Simulation summary

When the reaction Sn-O + HF → Sn-F + H-O of one molecule with one Sn-O bond in ZnSnO3 (amorphous) (for cleavage of one 2.05 Å bond selected for a low transition-state energy, where the attacked Sn has 6 O neighbors and the departing O has 3 Sn neighbors, with angles of 109° and 144° to the bond at that O) is calculated with r2SCAN on r2SCAN+rVV10 geometries (remark: barely checked against measurements; a learned potential made the glass; probably about 0.2 eV too low, to judge by coupled cluster on molecules; the search is unsure in glasses with a metal; the attacked bond doesn't fully break; the energy may include a settling of the glass), the transition-state energy (relative to the free gas and the empty glass) is 0.12 eV.
We ran LC-ωPBE-D3(BJ)/SMD//B3LYP-D4 on the SiF2-NH Si-N bond of the silicon nitride model ring SiF2NH(SiH2NH)3 broken by HF with H3O⁺ in water (3 additional explicit water molecules, 1 M preassociated etchant, associative pathway) (remark: this method missed its lab check; no saddle was found, so a constrained structure stands in for it) and found that its Gibbs energy of the third transition state relative to the separated reactants (Si-N breaks, 25 °C) is 4.4 kJ/mol.
When an isolated [110] nanowire with a diameter of 1.07 nm, made of Al2Au [Fm-3m] (21 atoms/cell, cell formula Al14Au7) is calculated with PBEsol on rescaled r2SCAN geometries (remark: this method missed its lab check on elements' work functions; partly reconstructed from the ideal cut), the work function is 4.24 eV.
We ran r2SCAN meta-GGA on a Ga atom (with a share of the trapped electrons; neighbours O at 1.88, 1.98 and 2.03 Å; nearest metal Ga at 2.43 Å; 1.42 Å from the defect) at an O vacancy (charge 0; the missing O was bonded to 2 Ga and 1 Zn; nearest metals Ga at 1.4 Å, Ga at 1.7 Å, Zn at 2.3 Å, Ga at 3.1 Å and Ga at 3.1 Å) in amorphous Ga-Zn-O with Ga:Zn = 2:1 (remark: such values missed their lab check; a learned potential made the glass) and found that its quadrupole coupling C_Q of ⁷¹Ga is -32.0 MHz and its field-gradient asymmetry η is 0.63.
We ran r2SCAN ΔSCF on HSE06 geometries on an N atom (bonded to 4 Ga at 1.88 to 2.04 Å; 1.9 Å from the defect's centre; 1.5 Å into the GaN from the interface at the Ga face (0001) of GaN) at a Ga dangling bond (backed by three N) (charge +1; 1.2 Å into the GaN from the interface at the Ga face (0001) of GaN) in a stack of HfO2-covered GaN(0001) (remark: atoms' shifts narrowly missed their lab check; one small model of the interface) and found that its core-level N 1s binding-energy shift (relative to the mean line inside the GaN without the defect) is 0.79 eV.
When [Zr(C3H3O4)(OH)(H2O)4]2+ = [Zr(C3H2O4)(OH)(H2O)4]+ + H+ (aqueous) (ligand, in any protonation state: malonate) is calculated with PBE0-D3(BJ)/SMD//B3LYP-D4 with no outer waters and a literature proton hydration energy (remark: the same calculation in ωB97M-V/SMD missed its lab check; the method's mean absolute error on like measurements is 4.1 log units), the pKa at 25 °C is -3.8.
When the reaction SiH3CH3* → SiH2CH3* + H* on Si-terminated tetragonal MoSi2(112) precovered with 3.6 (Cp) per nm² (1.65 nm² cell) is calculated with harmonic transition-state theory on optB88-vdW//rev-vdW-DF2 (remark: the same calculation in rev-vdW-DF2 missed its lab check on clean surfaces' barriers; the layer rearranges into a higher form than its reference, and a lower one may exist; the search may have missed a lower arrangement of the layer), the log10 of the forward rate constant in s⁻¹ (200 °C) is -0.5, the log10 of the forward rate constant in s⁻¹ (300 °C) is 1.6, the log10 of the forward rate constant in s⁻¹ (400 °C) is 3.0, the log10 of the backward rate constant in s⁻¹ (300 °C, per site at unit coverages) is 4.6 and the log10 of the reaction probability per collision from the gas (300 °C, if the layer doesn't block it) is -10.4.
When SiC [P6_3mc] (polytype 6H, tensile axis [2-1-10], other σ_ij = 0) is calculated with r2SCAN meta-GGA, the transverse strain (perpendicular to the load and to [0001], at 1% tensile strain) is -0.2 %, the transverse strain (perpendicular to the load and to [0001], at 2.5% tensile strain) is -0.5 %, the transverse strain (perpendicular to the load and to [0001], at 5% tensile strain) is -1.0 %, the transverse strain (perpendicular to the load and to [0001], at 7.5% tensile strain) is -1.5 %, the transverse strain (perpendicular to the load and to [0001], at 10% tensile strain) is -2.1 % and the transverse strain (perpendicular to the load and to [0001], at 12.5% tensile strain) is -2.7 %.
When CF3C(O)2CC(CF3)O adsorbed on the Ir (100) facet is calculated with optB88-vdW//rev-vdW-DF2 (remark: the same calculation in rev-vdW-DF2 missed its lab check), the formation energy (against H2O(g), CH4(g), HF(g) and H2(g)) is 8.91 eV.
We ran r2SCAN meta-GGA on a carbon-for-oxygen substitution in MgO [Fm-3m] (charge +4, C3v symmetry, atom: the defect's C, with 3 O and 4 Mg as neighbours) and found that its on-site force constant (stiffest axis, with all other atoms held) is 31.8 eV/Å², its on-site force constant (middle axis, with all other atoms held) is 23.8 eV/Å² and its on-site force constant (softest axis, with all other atoms held) is 23.8 eV/Å².
We ran RPBE//r2SCAN+rVV10 on the reaction O-WCl3(OH)* + H2O → O-WCl2(OH)2* + HCl (co-reactant's ligand exchange; following O-H* + WCl5 → O-WCl4* + HCl and then O-WCl4* + H2O → O-WCl3(OH)* + HCl; the grafted W is bonded to one O and one OH of the surface) on OH-terminated α-cristobalite SiO2(101), 4.9 single SiOH/nm² (slab model with a 1.63 nm² lateral cell) (remark: not checked against measurements) and found that its adsorption energy before reaction (negative if bound) is -0.81 eV, its reaction energy (from the separated reactants to the separated products) is -0.15 eV, its reaction energy (from the separated reactants to the separated products, at the best site found) is 0.08 eV, its reaction energy (from the separated reactants to the adsorbed products, before desorption) is -0.13 eV and its desorption energy of the gaseous product is -0.02 eV.
When N on O's site next to a vacancy of Al in θ-Al2O3 [C2/m] (charge +3, spin 1/2, on the Al site with 4 O at a mean 1.77 Å and the O site with 3 Al at a mean 1.83 Å, about Cs symmetry, nucleus: Al with 4 O at 1.74 to 1.89 Å, 2.86 Å from the atom with the most spin, mean of 2 alike) is calculated with DD-PBE0 on HSE06 geometries (remark: the isotropic part lacks core polarization), the isotropic ²⁷Al hyperfine coupling a is -2.34 MHz and the axial ²⁷Al hyperfine coupling b (A∥ = a + 2b) is 0.84 MHz.
When the aqueous cleavage of the W-O bond of WO2(OH)-OWO2OH (a cluster model of WO3) by acid hydrolysis with H3O⁺ (4 further explicit waters, etchant at 1 mol/L, hydrolysis) is calculated with ωB97M-V/SMD//B3LYP-D4 (remark: this method missed its lab check; includes the metal's uptake of water; the metal may hold too few waters; forms with a further bridge, which can be much lower, were left out), the Gibbs energy of the reactant complex relative to the separated reactants (25 °C) is -34.3 kJ/mol and the Gibbs energy of the product complex relative to the separated reactants (25 °C) is -9.6 kJ/mol.
When F diffusion toward the bulk at the Si-terminated ZrSi2(021) surface (axes c < a < b, the most weakly bound atom of an adsorbed layer of 9.8 F atoms/nm² (6 per cell), with the others left on the surface, from its most stable site up to 2.58 Å deep to that 2.58 to 5.16 Å deep) is calculated with RPBE on rescaled rev-vdW-DF2 geometries (remark: not checked against measurements; metastable, as a structure with a displaced host atom lies lower; the saddle leads to a state with another adatom moved), the overall barrier (without zero-point energy) is 0.67 eV.
When an In atom (bonded to 6 O; 3.87 Å from the defect) at interstitial H (charge -1; as H on metal; nearest metals Zn at 1.8 Å, In at 2.0 Å, In at 3.3 Å, In at 3.3 Å and In at 3.4 Å) in amorphous In-Zn-O with In:Zn = 5:1 is calculated with LAK on r2SCAN geometries (remark: such values missed their lab check, which had only other elements; a learned potential made the glass; usually not the lowest form at this charge), the quadrupole coupling C_Q of ¹¹⁵In is -268 MHz.
When the reaction O-H* + O-Zn(OH)* → (O)2Zn* + H2O (condensation; following O-H* + ZnMe2 → O-ZnMe* + CH4 and then O-ZnMe* + H2O → O-Zn(OH)* + CH4; the grafted Zn is bonded to one O and one OH of the surface) on hydroxylated wurtzite ZnO(0001) (5.6 bridging OH nm⁻²) (slab model with a 1.08 nm² lateral cell) is calculated with rev-vdW-DF2//r2SCAN+rVV10 (remark: not checked against measurements; the polar slab has an unscreened field), the reaction energy (to the separated products, at the best site found) is 1.68 eV.
We ran r2SCAN meta-GGA on a Ga atom (bonded to 5 O; 3.89 Å from the defect) at an O vacancy (charge 0; the missing O was bonded to 1 In and 2 Ga; nearest metals Ga at 1.6 Å, In at 1.7 Å, Ga at 1.9 Å, Ga at 3.0 Å and Ga at 3.4 Å) in amorphous In-Ga-O with In:Ga = 1:2 (remark: such values missed their lab check; a learned potential made the glass; the sign means little, as η is near 1) and found that its quadrupole coupling C_Q of ⁷¹Ga is -9.9 MHz and its field-gradient asymmetry η is 0.93.
When Zn on one top-plane N site of the N-terminated ε-TaN(10-11) surface (Zn does not stay on-site when relaxed) is calculated with RPBE on rescaled rev-vdW-DF2 geometries (remark: the same calculation in rev-vdW-DF2 missed its lab check on pure metals; metastable, as the impurity lies lower away from the site), the substitution energy (Zn taken from solid Zn, N returned to gaseous NH3 minus 3/2 H2) is 1.63 eV and the segregation energy (from the like site 4.8 Å deep, negative if this site is favored) is -5.19 eV.
We ran r2SCAN meta-GGA on polar orthorhombic (Pca21) HfO2 with Sc on 6.25% of the cation sites and compensating vacancies on 1.56% of the O sites (Hf30Sc2O63 SQS supercell, one configuration, matched to the polar phase's (111) plane at +1% biaxial strain, own lowest-energy orientation) (remark: not checked against measurements) and found that its energy relative to the polar Pca21 film is 0.0 meV per formula unit.
When a ferroelectric o-phase (Pca21) Hf0.5Zr0.5O2 (001) layer between two grounded W (110) contacts (8 cation planes, ordered alloy, strained bcc W (film lattice), abrupt monodomain, P vs cubic fluorite, top interface with 100% V outermost cations and +1/2 O per outermost cation, P away from the top interface) is calculated with LDA on r2SCAN+rVV10 geometries (remark: the same calculation in HSE06 missed its lab check; sensitive to spin), the electron barrier (interface that the polarization points away from) is 1.73 eV, the electron barrier (interface that the polarization points toward) is 1.67 eV, the hole barrier (interface that the polarization points away from) is 2.29 eV and the hole barrier (interface that the polarization points toward) is 2.36 eV.
We ran r2SCAN meta-GGA on a near-interface Al-O bond (regular, non-defective) in the Al2O3/Si(001) stack (1.8 Å into the amorphous Al2O3 from interface 1, the upper (001) face of Si against Al2O3, total charge 0, reaction: Al-O + H2O → Al-OH + H-O) (remark: one path at one site in one model; an end point may not be fully relaxed; the path dips below its start; not checked against measurements) and found that its reaction energy (final less initial state) is -0.43 eV.
We ran r2SCAN meta-GGA on an extra Ga atom in amorphous Ru37Ta37N26 (relaxed from the largest voids, mean over sites) (remark: not checked against measurements; a learned potential made the glass) and found that its solution energy (against bulk Ga) is 0.78 eV.
When an Al atom (bonded to 3 Cl, and to 3 O of the surface) of intact adsorbed AlCl3 on AlN(0001) with 75% OH and 25% H2O on the top-layer Al sites (at a coverage of 1.00/nm²) is calculated with r2SCAN+rVV10 (remark: the slab has an unscreened polarization field; the surface is metastable, as it has a lower form; a bond of the surface opens), the shortest bond length Al-Cl is 2.26 Å, the longest bond length Al-Cl is 2.30 Å, the shortest bond length Al-O (to the surface) is 1.95 Å, the longest bond length Al-O (to the surface) is 1.98 Å and the height above the adsorbate-free surface's top heavy atom is 1.1 Å.
We ran HSE06 hybrid DFT on a complex of a sulfur-for-oxygen substitution and a vacancy on the oxygen sublattice in rutile GeO2 [P4_2/mnm] (at the lowest point of the migration energy curve) (remark: a rival form or path lies close; not checked against measurements) and found that its relaxation volume (charge +2, Fermi level at the valence band top) is 15.2 Å³ and its relaxation volume (charge +2, Fermi level at the conduction band bottom) is 32.1 Å³.
We ran ωB97M-V/C-PCM//B3LYP-D4 with no outer waters on aqueous complex formation ([Co(H2O)6]^2+ + C5HF6O2^- = [Co(C5HF6O2)(H2O)4]^+ + 2 H2O) (ligand, in any protonation state: hexafluoroacetylacetonate) (remark: the same calculation in ωB97M-V/SMD missed its lab check) and found that its log10 of the binding constant at 25 °C is 9.7.
We ran r2SCAN+rVV10 on polar orthorhombic (Pca21) Hf0.5Zr0.5O2 with La on 12.5% of the cation sites and compensating vacancies on 3.12% of the O sites (Hf14Zr14La4O62 SQS supercell, one configuration, matched to the polar phase's (001) plane at 0% biaxial strain, own lowest-energy orientation) (remark: not checked against measurements) and found that its energy relative to the polar Pca21 film is 0.0 meV per formula unit.
We ran harmonic transition-state theory on r2SCAN+rVV10//rev-vdW-DF2 on elimination of the cyclopentadienyl ligand from surface-bound Al(CH3CH(CH2)CH3)2(cyclopentadienyl), leaving Al(CH3CH(CH2)CH3)2* and cyclopentadienyl* on the Al-terminated (100) face of NiAl (remark: the same calculation in rev-vdW-DF2 missed its lab check on barriers; a bond is so stretched that an adsorbate may be little more than its pieces; an adsorbate's ring lies on the surface, and has nearly left its metal; the barrier may be far too high, as the path may not begin at the reactant's lowest pose; the path may not begin at the reactant's pose) and found that its log10 of the forward rate constant in s⁻¹ (200 °C) is -0.8, its log10 of the forward rate constant in s⁻¹ (300 °C) is 1.6 and its log10 of the forward rate constant in s⁻¹ (400 °C) is 3.3.
We ran r2SCAN meta-GGA on Sb substituting for Si at the coincidence interface of tetragonal MoSi2(110) with bcc Ta(110) (one solute atom per 1.06 nm², matched at 3:7 surface cells, rotated by 24.7°, Ta strained by 1.4% and -3.1%) (remark: this method missed its lab check; an idealized interface, with no sites tried inside the Ta; the conductor would break within itself first) and found that its Rice-Wang change in the work of separation per solute atom (negative if embrittling) (solute on the Ta fracture surface) is -2.64 eV and its change in the work of separation per area (solute on the Ta fracture surface) is -0.40 J/m².
We ran CCSD(T)//ωB97X-D3(BJ) on the gas-phase dissociative ionization e⁻ + RuCpH(CO) → RuCp(CO) + H⁺ + 2 e⁻ (remark: not checked against measurements; some of this molecule's thresholds have a large triples correction) and found that its thermochemical threshold energy at 0 K is 16.66 eV.
When the reaction La(tfac)3* + 3 H* (on O) → La vacancy holding 3 H + La(tfac)3(g) (tfac = trifluoroacetylacetonate) at a top La atom (originally bonded to 6 O) on bare (0001) surface of hexagonal La2O3 (periodic surface cell, 1.20 nm² in area) is calculated with RPBE//r2SCAN+rVV10 (remark: not checked against measurements; crowded by its periodic images), the desorption energy of the etch product is -1.30 eV.
We ran DFT (PBEsol) on the band of the O-C stretch of CH3 bonded to O (one mode per cell) at the reacting site before the step OMe* → O* + CH3* (earlier: OMe is adsorbed alone) on bare Ru(0001) (1.0 nm² cell) and found that its mean length of the stretching bonds is 1.430 Å.
We ran harmonic transition-state theory on rev-vdW-DF2 on CH2C(CH)NH2* dissociating to CH2C(CH)NH* + H* on Al/Cu-terminated θ-CuAl2(101) (remark: this method missed its lab check on barriers; a pose that displaces a surface atom is lower) and found that its log10 of the backward rate constant in s⁻¹ (300 °C, per site at unit coverages) is 2.0.